We ran r2SCAN meta-GGA on 119Sn Mössbauer spectroscopy of Ca₃Ni₇Sn₂ (R-3m, No. 166) and found that its isomer shift against CaSnO3 or SnO2 (Sn) is 1.71 mm/s, its quadrupole splitting (Sn) is 1.08 mm/s, its field gradient Vzz (Sn) is -13.0 ×10²¹ V/m² and its field gradient's asymmetry (Sn) is 0.00. We ran r2SCAN meta-GGA on 119Sn Mössbauer spectroscopy of Sr₃Sn₂MoO₉ (C2/m, No. 12) and found that its isomer shift against CaSnO3 or SnO2 (Sn) is -0.02 mm/s, its quadrupole splitting (Sn) is 0.30 mm/s, its field gradient Vzz (Sn) is -3.65 ×10²¹ V/m² and its field gradient's asymmetry (Sn) is 0.12.